First-principles data

InSb(P2O7)2 (Pna21) / r²SCAN / valence-band separation E_v1 − E_v2 0.00 eV
Ti4SbN2S (P-6m2) / r²SCAN / Fermi-level DOS including spin-orbit effects 0.47 per eV per atom
tetragonal Ga₃Pu₅ (I4/mcm) / r²SCAN / volume 23.9 Å³/atom
tetragonal LaSc₅Zn₄ (P4/mmm) / r²SCAN / interband part of Im ε(ω) at a photon energy of 0.5 eV 37 / interband part of Im ε(ω) at a photon energy of 0.75 eV 20 / interband part of Im ε(ω) at a photon energy of 1 eV 23 / interband part of Im ε(ω) at a photon energy of 1.25 eV 25 / interband part of Im ε(ω) at a photon energy of 1.5 eV 23 / interband part of Im ε(ω) at a photon energy of 2 eV 19